{"compound": "hexagonal lanthanum oxide", "system": "N(O) defect, net spin moment: 0 μB for charge +1, 1 μB for charge 0, metastable defect configuration for charge +1", "method": "HISS", "remark": "one charge is never the lowest (negative U); a lower electronic state was found; the host also self-traps holes; such values missed their lab check", "vertical hole photoionization energy of the defect in charge state +1 [eV]": 1.42}